Simulation summary

At the optB88-vdW//r2SCAN+rVV10 level, Si2Cl6 adsorbed on pristine W(110) (slab cell with a surface area of 1.13 nm²) (remark: not checked against measurements; a lower, reacted state exists) shows a molecular adsorption energy (negative if bound) of -0.69 eV.

At the optB88-vdW//r2SCAN+rVV10 level, B2H6 adsorbed on amorphous Al2O3 with 7.2 OH/nm² (slab cell with a surface area of 1.11 nm²) (remark: not checked against measurements; includes a surface proton's move; one patch of a glass that a learned potential made; the slab has a lower form) shows a molecular adsorption energy (negative if bound) of -0.57 eV.

At the r2SCAN+rVV10 level, (diethylamino)trimethylsilane adsorbed on amorphous SiO2 with 4.1 OH per nm² (1.45 nm² cell) (remark: not checked against measurements; one patch of a glass that a learned potential made; the slab has a lower form) shows a molecular adsorption energy (negative if bound) of -1.06 eV.

At the optB88-vdW//r2SCAN+rVV10 level, Mo(CO)6 adsorbed on a full inhibitor layer of butanal (bound by butanal → C4H8O*; 0.9 per nm²) on a-Si3N4 with 4.3 NH2/nm² and 4.3 NH/nm² (slab cell with a surface area of 1.16 nm²) (remark: not checked against measurements; one patch of a glass that a learned potential made; the slab has a lower form) shows a molecular adsorption energy (negative if bound) of -0.75 eV.

At the optB88-vdW//r2SCAN+rVV10 level, RuO4 adsorbed on a full inhibitor layer of butanal (bound by butanal → C4H7O* + ½ H2; 3.8 per nm²) on pristine Ru(0001) (slab cell with a surface area of 1.57 nm²) (remark: not checked against measurements; it binds more strongly between the inhibitors; the adsorbed precursor is ionized, so this holds only at about one per cell) shows a molecular adsorption energy (negative if bound) of -1.09 eV.

At the optB88-vdW//r2SCAN+rVV10 level, methanesulfonic acid adsorbed on pristine Mo(110) (slab cell with a surface area of 1.12 nm²) (remark: not checked against measurements; a lower, reacted state exists) shows a molecular adsorption energy (negative if bound) of -1.03 eV.

According to ωB97M-V//r2SCAN+rVV10, tetrakis(dimethylamido)hafnium adsorbed on bare a-HfO2 (slab cell with a surface area of 1.19 nm²) (remark: not checked against measurements; one patch of a glass that a learned potential made; the adsorbed molecule has a nearly broken bond) has a molecular adsorption energy (negative if bound) of -4.16 eV.

According to optB88-vdW//r2SCAN+rVV10, CF3C2H4SH adsorbed on clean TiN(100) surface (slab cell with a surface area of 1.16 nm²) (remark: not checked against measurements) has a molecular adsorption energy (negative if bound) of -0.97 eV.